crystal, space group, case, lab value, method, remark, result
monoclinic CuNiO₂, C2/m, -, -, LDA, -, net spin moment 0.24 μ_B/atom
tetragonal ScAg₈, I4/mmm, "neutral native Sc interstitial, supercell size: 27 atoms, chemical potential limit: Ag-rich", -, PBEsol, -, ΔE_f 5.08 eV
(11-20) rhombohedral ZrInSeS surface, R3m, 5.4 Å thick film, -, LDA, doubtful: it includes the strain energy of another functional's geometry, surface energy 0.76 J/m^2
trigonal Hf₂TiV₂Se₁₀, P-3m1, "neutral Ti antisite on the Hf site, 45-site supercell", -, HISS, -, total spin moment m_s of the cell 8.521 μ_B; maximum local spin moment 1.923 μ_B
FePt4, I4/m, "(110) surface, 13.0 Å film", -, PBEsol, -, surface energy 2.50 J/m^2
CaPb2SnTe4, P2/m, -, -, PBEsol, -, calculated band-gap energy 0.47 eV
orthorhombic RhGeTe, Pbca, -, -, HSE06, -, calculated band-gap energy 0.70 eV
tetragonal Ba₂Nb₅O₉, P4/mmm, -, -, TM, -, density of electronic states g(E) within roughly 0.4 eV on either side of the Fermi level 0.195 states/eV per atom
ZrCoSi3, Cmmm, "neutral Co vacancy, 50-atom cell", -, SG4, -, density of electronic states g(E) within roughly 0.4 eV on either side of the Fermi level 0.313 states/eV per atom
tetragonal tungstic oxide, P4/nmm, -, WO3 (P21/c): refractive index = 2.3, r2SCAN, -, energy at which optical absorption first reaches 10 per micrometre 2.274 eV; RI at 193 nm 0.962
(001) cubic Co₄AgSe₈ surface, F-43m, 10.0 Å thick film, -, r2SCAN+rVV10, -, density of electronic states g(E) within roughly 0.2 eV on either side of the Fermi level 0.544 states/eV per atom
(100) monoclinic Zn₆S₅Se surface, C2, 5.7 Å thick film, -, r2SCAN, -, surface energy 0.58 J/m^2